Calculated properties

HSE06 with spin–orbit coupling run on Zn2SrSb2 (P-3m1, #164), conduction electrons finished: Seebeck coefficient at 300 K and a carrier concentration of 1e+18 cm⁻³ = -317 μV/K, Seebeck coefficient at 300 K and a carrier concentration of 1e+19 cm⁻³ = -172 μV/K, Seebeck coefficient at 300 K and a carrier concentration of 1e+20 cm⁻³ = -35 μV/K
HSE06 hybrid DFT run on NdTlSe2 (R-3m, #166), holes in the valence band finished: Seebeck coefficient at 300 K and a carrier concentration of 1e+18 cm⁻³ = 324 μV/K, Seebeck coefficient at 300 K and a carrier concentration of 1e+19 cm⁻³ = 145 μV/K, Seebeck coefficient at 300 K and a carrier concentration of 1e+20 cm⁻³ = 42 μV/K